Computed values

Calculations on hexagonal Zr3NiLiCuAl3 (P-62c, #190) (under 3 GPa) with optB88-vdW yield a calculated energy gap of 0.0 eV.

Calculations on trigonal CoAu3Al4 (P-3m1, #164) with r²SCAN yield an electronic DOS in a window of about ±0.2 eV centered on the Fermi energy of 0.472 states/eV per atom.

With PET-OMat-S (machine-learned potential), we obtain for tetragonal Al5PtCo2 (I4/mmm, #139) a lowest zone-center optical phonon frequency (negative if imaginary) of 58.56 cm⁻¹.

With HSE12s, we obtain for Rh8Ag (I4/mmm) (on the lattice of Pt8Ag) an electronic DOS in a window of about ±0.2 eV centered on the Fermi energy of 0.925 states/eV per atom.

With rev-vdW-DF2, we obtain for monoclinic Sn2TeSe6 (C2/m, #12) (remark: doubtful: the gap is so narrow that the bands may be crossed or inverted) a calculated energy gap of 0.0 eV.

With LDA, we obtain for orthorhombic Sc6FeZn5 (Immm, #71) an electronic DOS in a window of about ±0.4 eV centered on the Fermi energy of 0.741 states/eV per atom.

Calculations on Cu2MoSe4 (C2) with LDA yield a calculated energy gap of 0.0 eV.

With PBEsol, we obtain for tetragonal Y2Hg2In (P4/mbm, #127) an electronic DOS in a window of about ±0.2 eV centered on the Fermi energy of 0.639 states/eV per atom.